Computed values

[r2SCAN+D4] S6O18 [P-1, triclinic]: lattice energy UL = 120.8 kJ mol⁻¹
[r2SCAN+rVV10] tetrafluoromethane (CF4) [C2/c, monoclinic]: lattice energy UL = 27.9 kJ mol⁻¹